Computed values

Mg2ZrRh4Sn in P4/mmm, tetragonal by r2SCAN meta-GGA → interband part of Im ε(ω) at a photon energy of 0.5 eV 38, interband part of Im ε(ω) at a photon energy of 0.75 eV 27, interband part of Im ε(ω) at a photon energy of 1 eV 27, interband part of Im ε(ω) at a photon energy of 1.25 eV 24, interband part of Im ε(ω) at a photon energy of 1.5 eV 23, interband part of Im ε(ω) at a photon energy of 2 eV 21
V5W2Mo4 in C2/m, monoclinic by r2SCAN meta-GGA → formation enthalpy -0.1 eV/atom
CaPd3Ge2 in P6/mmm by r2SCAN meta-GGA (remark: metallic, and in good metals electrons carry most of the heat) → bulk/shear modulus ratio 2.52, longitudinal wave velocity 4.81 km/s, transverse sound velocity 2.45 km/s, average sound velocity 2.75 km/s, Debye temperature 312 K, minimum lattice contribution to the thermal conductivity 0.78 W/(m·K)
Cs2NbI2Cl4 in I4/mmm by r2SCAN+rVV10 → mh (∥ ab) 1.6 m_e, c-axis hole mass mh,c 1.5 m_e